Computed values

EuPtCd2Ge in I4mm was studied in r2SCAN meta-GGA, where its calculated density equals 9.62 g/cm³, its cohesive energy equals 3.36 eV per atom and its total density of states (TDOS) at E_F equals 0.71 per eV per atom.

Within r2SCAN meta-GGA, Li6O(PO4)Cl in F-43m, No. 216 is found to have a calculated density of 2.26 g/cm³, an energy relative to competing phases of 5 meV atom⁻¹ and a cohesive energy of 4.54 eV per atom.